Task: estimate the ωB97X-D3(BJ) result for the gas-phase ligand-exchange reaction YCl3 + BH3 → YHCl2 + BH2Cl.
Answer: length of the newly formed Y–H bond in the first product 1.97 Å, Mayer bond order of the new Y-H bond in the first product 0.95 and Hirshfeld charge of Y in the first product 0.86 e